DFT results

According to transition-state theory on HSE06-D3(BJ)//r2SCAN+rVV10, the etch step (*O)2SiF2 + HF(g) + NH3(g) → (*O)SiF3 + *OH + NH3(g) (HF breaking the Si-O back bond, with NH3 as the proton's relay; once the site has reacted with 1 HF) on a-SiO2 (4.1 F/nm²) (Si site with initial bond lengths Si-F 1.56, 1.57 Å and Si-O 1.60, 1.60 Å, breaking the 1.60 Å bond, 1.45 nm² cell) (remark: r2SCAN+rVV10 missed its lab check on barriers; one patch of a glass that a learned potential made; one site of one small amorphous model; the products lie above the transition state; the surface is metastable, as it has a lower form) has a log₁₀ k (s⁻¹) for the step from an intermediate at 25 °C of 10.3 and a log₁₀ k (s⁻¹) for the step from an intermediate at 250 °C of 11.8.